Computed values

Calculations on Si on C's site near the interface of SiO2 on 4H-SiC(11-20) (3.8 Å into the 4H-SiC from interface 1, at a site bonded to 4 Si) with TASK (remark: one site in one model; one charge is only metastable; the same calculation in HSE06 missed its lab check) yield a transition level above valence band of 4H-SiC (+2/+1) of -0.33 eV.